Calculated properties

At the r2SCAN meta-GGA level, Tb-AV-22 (H<sub>2</sub>K<sub>3</sub>O<sub>10</sub>Si<sub>3</sub>Tb) shows a V<sub>zz</sub> at the H nucleus of 2.65 ×10²¹ V/m², a (V<sub>xx</sub> − V<sub>yy</sub>)/V<sub>zz</sub> at the H site of 0.07, an absolute value of the nuclear quadrupole coupling constant of hydrogen of 0.183 MHz and a highest H NQR frequency of 0.141 MHz. At the r2SCAN meta-GGA level, N<sub>6</sub>Pa<sub>5</sub>Pu (No. 12) shows an enthalpy of formation of -1.76 eV per atom. According to r2SCAN meta-GGA, BaO<sub>6</sub>WZr (No. 163) has an atomic volume of 15.9 Å3/atom. According to r²SCAN+rVV10, CeNCl (R-3m) has a ⟨V<sub>Bader</sub>⟩(Ce) of 17.0 Å3, a ⟨V<sub>Bader</sub>⟩(N) of 14.2 Å3 and a ⟨V<sub>Bader</sub>⟩(Cl) of 29.9 Å3. At the r2SCAN meta-GGA level, AuHfZn<sub>2</sub> (No. 123) shows a DOS at E<sub>F</sub> with SOC of 0.59 per eV per atom. According to r2SCAN meta-GGA, Ca2RhPtN (P4/mmm) has a N(E<sub>F</sub>) of 0.42 per eV per atom. At the r2SCAN meta-GGA level, Sn<sub>3</sub>Zr<sub>2</sub> (No. 12) shows a 450 nm reflectance of 57 %, a 550 nm reflectance of 57 %, a 633 nm reflectance of 57 % and a 650 nm reflectance of 57 %. At the r2SCAN meta-GGA level, Al<sub>8</sub>CaSc<sub>3</sub> (No. 156) shows a free-carrier plasma energy without interband screening of 3.90 eV, a minimum unscreened plasma energy over polarizations of 3.74 eV, a lowest volume plasmon energy E<sub>p</sub> of 14.60 eV, a LSPR quality factor −ε′/ε″ (λ = 633 nm) of 0.03, an α<sub>s</sub> (opaque sample) of 39 % and a T<sub>lum</sub> (film thickness 10 nm) of 19 %.